Simulation summary

| Crystal | Symmetry | System | Theory | Remark | Result |
|---|---|---|---|---|---|
| Ba3Sr3CuSb2 | P-62m | - | revTPSS | - | ρ 4.64 g/cc; DOS(E$_{F}$) 0.68 per eV per atom |
| defect chalcopyrite CdAl2S4 | I-4 | - | r2SCAN+U, scaled to measurement | - | Mn²⁺ luminescence energy from r2SCAN+U 2.15 eV |
| Ge$_{3}$Si$_{5}$B$_{20}$ | P1, #1 | ($\bar{1}$12) surface | DFT-r2SCAN | may be polar | specific surface energy 2.37 J m⁻² |
| HoLiS$_{2}$ | R$\bar{3}$m, #166 | - | GW (G₀W₀@r2SCAN) | 4f levels left out | calculated electronic band gap 3.62 eV |
| Al$_{2}$Mg$_{13}$O$_{16}$ | C2/m, #12 | (001) surface | DFT-r2SCAN | - | specific surface energy 2.36 J m⁻² |
| AlGaFeSe$_{4}$ | I$\bar{4}$, #82 | - | DFT-r2SCAN | - | formation energy -0.72 eV/atom |
| Sm3AlO6 | R-3 | - | r2SCAN+rVV10 | - | average volume per atom 13.8 Å³/atom |
| Be$_{7}$C$_{2}$N$_{2}$ | Fd$\bar{3}$m, #227 | - | DFT-HSE06 | - | calculated electronic band gap 2.31 eV |